Calculated properties

When TlEr3Te2 (Immm) is calculated with r2SCAN+rVV10, the density is 9.44 g/cm³, the energy above competing phases is -7 meV/atom and the states at Fermi level is 0.22 per eV per atom.
We ran r²SCAN on Sr8CaAg6 (R-3) and found that its density is 4.36 g/cm³, its cohesive energy is 2.49 eV/atom and its states at Fermi level is 0.646 per eV per atom.
When WC-type zirconium monotelluride is calculated with r²SCAN, the density is 7.49 g/cm³, the energy above competing phases is -26 meV/atom, the cohesive energy is 5.02 eV/atom and the states at Fermi level is 0.12 per eV per atom.
We ran r2SCAN+rVV10 on Al2BiAs (I-42d) and found that its density is 5.23 g/cm³ and its cohesive energy is 3.53 eV/atom.
We ran r²SCAN on AuTi5N4 (R-3m) and found that its density is 7.41 g/cm³, its energy above competing phases is 30 meV/atom, its cohesive energy is 6.25 eV/atom and its states at Fermi level is 0.61 per eV per atom.
We ran r²SCAN on K3ZnH5 (I4/mcm) and found that its density is 2.01 g/cm³, its energy above competing phases is -1 meV/atom and its cohesive energy is 2.06 eV/atom.
We ran r2SCAN+rVV10 on Mg5Al7O16 (P2/m) and found that its density is 3.51 g/cm³, its energy above competing phases is 58 meV/atom, its cohesive energy is 6.05 eV/atom and its states at Fermi level is 0.22 per eV per atom.
We ran r2SCAN+U on Cu2NiMnO4 (P2/m) and found that its density is 5.89 g/cm³ and its energy above competing phases is 11 meV/atom.
We ran r²SCAN on Ca2CoNi2As3 (Immm) and found that its density is 5.82 g/cm³, its energy above competing phases is 41 meV/atom, its cohesive energy is 4.09 eV/atom and its states at Fermi level is 0.49 per eV per atom.
When NaErF4 (sodium erbium tetrafluoride) (I41/amd) is calculated with r²SCAN, the density is 5.83 g/cm³ and the energy above competing phases is 19 meV/atom.
When RhPS (P213) is calculated with r2SCAN+rVV10, the density is 6.11 g/cm³, the energy above competing phases is 17 meV/atom and the cohesive energy is 5.02 eV/atom. Experiment gives RhPS (pyrite type) a density of 6.14 g/cm³ (298 K, X-ray density).
When Ti4Pb (I4/m) is calculated with r²SCAN, the density is 7.18 g/cm³, the energy above competing phases is -11 meV/atom, the cohesive energy is 4.43 eV/atom and the states at Fermi level is 0.26 per eV per atom.
We ran r2SCAN+U on LiMn2O3 (P1) and found that its density is 4.64 g/cm³ and its energy above competing phases is 32 meV/atom.
We ran r2SCAN+rVV10 on ScZr2In (I4/mmm) and found that its density is 6.38 g/cm³, its energy above competing phases is 31 meV/atom, its cohesive energy is 5.01 eV/atom and its states at Fermi level is 0.73 per eV per atom.
When perovskite-type SmRh3B is calculated with r²SCAN, the density is 10.50 g/cm³, the energy above competing phases is -54 meV/atom and the states at Fermi level is 0.57 per eV per atom.
When Zr12Cu12P (F-43m) (no spin) is calculated with r²SCAN, the density is 7.41 g/cm³, the cohesive energy is 4.93 eV/atom and the states at Fermi level is 1.074 per eV per atom.
When ScMo (Pm-3m) is calculated with r2SCAN+rVV10, the density is 6.31 g/cm³, the energy above competing phases is 443 meV/atom, the cohesive energy is 4.66 eV/atom and the states at Fermi level is 1.39 per eV per atom.
When Ti5Sb3 (Pnma) is calculated with r2SCAN+rVV10, the density is 6.65 g/cm³, the energy above competing phases is -2 meV/atom, the cohesive energy is 4.70 eV/atom and the states at Fermi level is 0.68 per eV per atom.
We ran r²SCAN on LaTe2 (lanthanum ditelluride) (C2/m) and found that its density is 5.74 g/cm³, its energy above competing phases is 85 meV/atom and its cohesive energy is 4.36 eV/atom. Measurements on LaTe2 (Fe2As structure, P4/nmm) find a density of 6.82 g/cm³.
When Cs2ZrSe3 (Cmcm) is calculated with r2SCAN+rVV10, the density is 4.47 g/cm³, the energy above competing phases is -83 meV/atom and the cohesive energy is 4.25 eV/atom.
When Co36O37 (Cm) is calculated with r2SCAN+U, the density is 5.15 g/cm³.
We ran r²SCAN on pyrochlore lanthanum hafnium oxide and found that its density is 7.93 g/cm³, its energy above competing phases is -70 meV/atom and its cohesive energy is 7.53 eV/atom. In experiments on it, the density is 7.84 g/cm³ (pyrochlore).
When Sr2LaFe2O7 (I4/mmm) is calculated with r2SCAN+U, the density is 5.85 g/cm³, the energy above competing phases is 7 meV/atom and the states at Fermi level is 0.08 per eV per atom.
We ran r²SCAN on Ta4Pd (Fmmm) and found that its density is 15.91 g/cm³, its energy above competing phases is 44 meV/atom, its cohesive energy is 7.31 eV/atom and its states at Fermi level is 0.95 per eV per atom.